| Compound | Space group | Case | Functional | Remark | Result |
|---|---|---|---|---|---|
| La4RhAg3 | Pmm2 | -1.5% biaxial strain in the (100) plane | r2SCAN+D3(BJ) | - | volume 26.7 Å³ per atom |
| tetragonal CuSrOF | P4/nmm, #129 | - | r2SCAN+D3(BJ) | - | energy of formation -2.27 eV per atom |
| hexagonal aluminum monoselenide | P63mc, #186 | - | HSE06+D3(BJ) | - | computed smallest direct gap 2.979 eV |
| SbTeSe4 | C2/c | +0.75% biaxial strain in the (001) plane | rev-vdW-DF2 | - | density of states within about 0.4 eV of the Fermi level 0.383 states/eV per atom; energy relative to the unstrained cell 0.681 meV/atom; mean in-plane stress, positive in tension 0.579 GPa |
| Li3NbS2Se2 | Cmm2 | -0.8% biaxial strain in the (100) plane | PBEsol | - | energy relative to the unstrained cell 0.336 meV/atom; mean in-plane stress, positive in tension -0.163 GPa |
| trigonal LaSiTe3 | P-31m, #162 | - | revM06 | - | computed band gap 2.93 eV |
| rhombohedral MnCdTe2 | R3m, #160 | - | r²SCAN | not the ground state | lowest optical phonon at the zone centre (negative if imaginary) 33.45 cm⁻¹ |
| tetragonal germanium(IV) bromide | I-42m, #121 | - | rVV10 | - | hole mass (harmonic mean over directions) 1.413 m_e |